Calculated properties

compound & space group & case & theory & remark & result & experiment \\
\hline
potassium chromium sulfide (KCrS$_2$) & R3m, No. 160 & - & PBEsol+DMFT & - & maximum PM-phase persistent d-shell moment 3.171 μB; maximum equal-time d-shell moment 3.369 μB & - \\
Sc-Ni-In-Sn compound Sc$_2$NiIn$_2$Sn$_4$ & Cmmm, No. 65 & (100) surface plane, d$_{slab}$ = 8.5 Å & r2SCAN & - & density of states within about 0.2 eV of the Fermi energy 0.612 states/eV per atom & - \\
lithium barium niobium nitride (Li$_3$Ba$_2$NbN$_4$) & C2/c, No. 15 & - & r2SCAN & - & mean atomic volume 15.4 A^3/atom & - \\
CuGeAsS & R3m & Ga substituting for Ge, 1 in 13 & r2SCAN & - & density of states within about 0.4 eV of the Fermi energy 0.148 states/eV per atom & - \\
rubidium sodium copper phosphide (RbNaCuP) & P2$_1$/m, No. 11 & neutral copper vacancy, supercell of 32 atoms & LDA & doubtful: the moment doesn't fit the electron count, so bands are partly filled on this k-mesh & total magnetization of the cell 0.522 μB; largest single-site spin moment (m$_{max}$) 0.124 μB & - \\
calcium magnesium selenide (Ca$_2$MgSe$_3$) & Immm, No. 71 & (100) surface plane, d$_{slab}$ = 6.1 Å & PBEsol & - & calculated band gap E$_g$ 0.43 eV & - \\
Tl$_2$TeCl$_2$Br$_4$(110) surface & C2/m, No. 12 & d$_{slab}$ = 11.9 Å & HSE06 & - & ionization energy 6.96 eV & - \\
Sc$_6$IrTeSe & P-62c, No. 190 & - & rVV10 & doubtful: it includes the strain energy of another functional's geometry & enthalpy of formation -0.83 eV per atom & - \\
Ti-Mo-Co compound Ti$_6$MoCo$_5$ & Cmmm, No. 65 & (010) surface plane, d$_{slab}$ = 12.5 Å & PBEsol & - & vacuum work function 4.35 eV & - \\
NiAs-type TiSe & P63/mmc & Zr substituting for Ti, 1 in 18 & GFN1-xTB (tight binding) & - & density of states within about 0.4 eV of the Fermi energy 3.730 states/eV per atom & - \\
Mg-Pt-Ni-Pd compound MgPt$_4$NiPd$_3$ & Fmm2, No. 42 & - & PBEsol & - & crystal density 15.18 g/cc; average nearest-neighbor distance ⟨d$_{NN}$⟩ 2.677 angstrom; cell parameter a 3.818 angstrom; lattice constant b 11.54 angstrom; c lattice constant 11.74 angstrom; average bond length from Pd to its 12 closest atoms 2.734 angstrom & - \\
Sc-Ru-Co compound Sc$_6$RuCo & I4/mmm, No. 139 & (100) surface plane, d$_{slab}$ = 4.4 Å & MACE-MPA-0 (machine-learned potential) & - & E$_{surf}$ 1.06 J m-2 & - \\
TaW$_3$SSe$_7$ & Cm, No. 8 & neutral selenium vacancy (site 3 of 7), supercell of 24 atoms & r²SCAN+SOC & - & density of states within about 0.4 eV of the Fermi energy 0.126 states/eV per atom & - \\
MgZn2 & C2/c & (001) surface, 4.8 Å film & PBEsol & - & E$_{surf}$ 0.64 J m-2 & - \\
Mn2SeSO8 & Amm2 & - & PBEsol0 & - & calculated band gap E$_g$ 4.17 eV & - \\
Si$_5$C$_3$(11-20) surface & P3m1, No. 156 & d$_{slab}$ = 7.9 Å & PBEsol & - & vacuum work function 4.83 eV & - \\
Y$_3$PSb$_2$(100) surface & I4/mmm, No. 139 & d$_{slab}$ = 8.4 Å & r²SCAN+rVV10+SOC & - & density of states within about 0.2 eV of the Fermi energy 0.206 states/eV per atom & - \\
ZrTi2Nb2N5 & I4mm & (110) surface, 4.4 Å film & HSE06 & - & vacuum work function 2.35 eV & - \\
U-Ru-Al compound URuAl & P-62m, No. 189 & neutral ruthenium vacancy (next to 6 Al and 3 U), supercell of 27 atoms & PBEsol & - & average nearest-neighbor outward relaxation at the defect site -0.123 angstrom; maximum atomic displacement in the host lattice 0.416 angstrom & - \\
In6Al2As7Sb & P3m1 & - & PET-OMat-S (machine-learned potential) & - & isotropic shear modulus μ (Hill approximation) 24.68 GPa; aggregate Young's modulus Y (VRH) 63.35 GPa; stiffness matrix element C11 81.60 GPa; stiffness matrix element C12 34.82 GPa; stiffness matrix element C13 26.75 GPa; stiffness matrix element C33 98.89 GPa & - \\
SbNSe & P21/c & - & HSE06+D3(BJ) & - & calculated band gap E$_g$ 1.46 eV & - \\
YWN3 & Ama2 & (010) surface, 21.7 Å film & HSE06 & - & E$_{surf}$ 1.00 J m-2 & - \\
Ni-Al compound Ni$_2$Al$_3$ & I4/mmm, No. 139 & - & r2SCAN & - & cell parameter a 2.968 angstrom; c lattice constant 14.14 angstrom; crystal density 5.285 g/cc; average nearest-neighbor distance ⟨d$_{NN}$⟩ 2.458 angstrom; average bond length from Ni to its 8 closest atoms 2.493 angstrom & Ni2Al3 (P-3m1): density 4.787 g/cm³ (X-ray) \\
K$_6$AsBi(11-20) surface & P-6m2, No. 187 & d$_{slab}$ = 14.9 Å & r2SCAN & - & E$_{surf}$ 0.28 J m-2 & - \\